Formula & Functional & Remark & Result \\
\hline
TmIn$_3$(110)/BaCu$_2$Se$_2$(001) contact & r2SCAN+rVV10 with HSE06 band edges & this method failed a lab check: a barrier's change between two metals on one substrate; 4f levels left out & electron barrier 1.10 eV; hole barrier 0.59 eV \\
R-3m B(01-12) on I4/mmm Ba2ZrS4(001) & r2SCAN+rVV10 & - & work of separation 1.44 J/m²; shortest distance across 1.90 Å; interface dipole 2.13 eV \\
Fe3Ge on Ge(001) & r2SCAN with HSE06 band edges & - & electron barrier 0.55 eV; hole barrier 0.11 eV \\
germanium nitride (10-10) on copper gallium diselenide (101) & r2SCAN+rVV10 with HSE06 band edges & - & valence offset (film less substrate) -1.26 eV; conduction offset (film less substrate) 1.20 eV \\
ruthenium diboride/β-Ga$_2$O$_3$(010) & r²SCAN & - & interface energy 1.84 J/m² \\
monolayer SnSe2 on VSe2 & r2SCAN+rVV10 with HSE06 band edges & this method failed a lab check: a barrier's change between two contacts, against spectra & electron barrier 0.273 eV; hole barrier 1.162 eV \\
aluminum fluoride (01-12) on rubidium iodide (110) & r2SCAN+rVV10 with HSE06 band edges & - & valence offset (film less substrate) -5.53 eV; conduction offset (film less substrate) 0.61 eV \\
Ga$_{0.7}$Y$_{0.3}$O$_{1.5}$ on 4H-SiC & r²SCAN & a learned potential made the glass & insulator density 4.977 g/cm³; insulator's optical permittivity 3.458 \\